compound	space group	case	functional	remark	result
CoCl$_{2}$(10$\bar{1}$4)	-	reaction Co(OH)* + Cl* + H2O(g) → Co(OH)2* + HCl(g) at a top Co atom (originally bonded to 5 Cl), cell area 1.49 nm²	HSE06-D3(BJ)//r²SCAN+rVV10	not checked against measurements; a structure isn't fully relaxed	reaction energy of the ligand's uptake 0.58 eV
interstitial H near the interface of orthorhombic HfO2(100) on amorphous SiO2	-	6.4 Å into the amorphous SiO2 from interface 1, bonded to 1 O at charge +1, bonded to 1 Si at charge -1	HSE06	one site in one model; its depth differs with its charge; this method missed its lab check	transition level above valence band of orthorhombic HfO2 (+1/-1) 4.23 eV; transition level below conduction band of orthorhombic HfO2 (+1/-1) 1.80 eV; transition level above valence band of amorphous SiO2 (+1/-1) 4.69 eV; transition level below conduction band of amorphous SiO2 (+1/-1) 2.78 eV
gaseous HSO2	-	name: hydridodioxosulfur	binary-encounter-Bethe (BEB) theory on G0W0 levels//ωB97X-D3(BJ)	not checked against measurements	electron energy at the peak of the ionization cross section 90 eV
substitutional Y on the Hf site in the TiN(001)/m-HfO$_{2}$(010)/TiN(001) MIM stack, O-rich by 7.5 per nm²	-	in m-HfO$_{2}$, 3.1 Å from the outermost atomic plane of the electrode at interface 1, coordinated by 7 O, 9.4×10¹³ cm⁻²	HSE06	one site in one model; includes a wider rearrangement of the stack; only its sign was checked against measurements	shift of the electron barrier (positive if the effective work function rises) 0.17 eV
Si–N bond cleavage in the silicon nitride cluster model SiH(OH)$_{2}$-NHSiH$_{3}$ by F⁻ with NH$_{4}$⁺ in aqueous solution	-	3 additional explicit water molecules, 1 M preassociated etchant, associative pathway	B3LYP-D4/C-PCM	this method missed its lab check; ωB97M-V's Si-N barriers are far below those from measured etch rates	Gibbs energy rise at 25 °C (between the two points that set ωB97M-V's barrier) 65.2 kJ/mol
amorphous In-Ga-Zn oxide (In:Ga:Zn = 5:1:6)	-	Zn atom (neighbours O at 1.93, 1.94, 1.96 and 1.98 Å; nearest metal Zn at 2.81 Å), defect-free, quenched sample 7	r2SCAN	not checked against measurements; a learned potential made the glass	initial-state Zn 1s binding-energy shift (relative to its element's mean in the defect-free film) -0.12 eV
Si2CN4	Aea2	Sc on Si's site, with the pure elements as reservoirs	rev-vdW-DF2 with HSE06 band edges	not converged with the cell's size; not checked against measurements	formation energy with Fermi level in mid gap -0.51 eV; most stable charge with Fermi level in mid gap -1 e
SiO$_{2}$/Si(111)	-	Si atom (bonded to 4 Si at 2.33 to 2.36 Å; 2.6 Å from the defect's centre; 7.9 Å into the Si from the other interface) at interstitial H (charge -1; 8.5 Å into the Si from the interface) in a stack	r²SCAN ΔSCF on HSE06 geometries	atoms' shifts narrowly missed their lab check; one small model of the interface; the frozen core made Si's shifts 12% too large in test molecules	core-level Si 2p binding-energy shift (relative to the mean line inside the Si without the defect) -0.55 eV